crystal	system	theory	remark	desorption energy of the gaseous product [eV]
non-crystalline SiO$_{2}$ bearing 4.1 surface OH groups per nm²	reaction O-H* + SiH(NMe2)3 → O-Si(NMe2)3* + H2 (first ligand exchange), 1.45 nm² cell	HSE06-D3(BJ)//r²SCAN+rVV10	not checked against measurements; includes a rearrangement after desorption; one patch of a glass that a learned potential made	-0.15
Si(111), with one H on each top Si atom	etch step (*Si)3SiH + I(g) → (*Si)3Si• + HI(g) (I• taking H), 1.15 nm² cell	RPBE//r²SCAN+rVV10	not checked against measurements; the product is barely a minimum	-0.07
bare AlN(10-10)	etch step *NH2 + *NH → *N + NH3(g) (NH3 forming from NH2 and a neighbouring NH; once the site has reacted with 3 HCl), 0.93 nm² cell	ωB97M-V//r²SCAN+rVV10	not checked against measurements; a better way to the gas may need less	1.64
Pt(111) whose terrace holds 0.9 F atoms per nm²	etch step *PtF + *F → PtF2(g) (the Pt is an adatom, and takes F from the terrace), 1.07 nm² cell	rev-vdW-DF2//r²SCAN+rVV10	not checked against measurements; its electronic state is in doubt; the open-shell product is less sure; the product is barely a minimum	2.46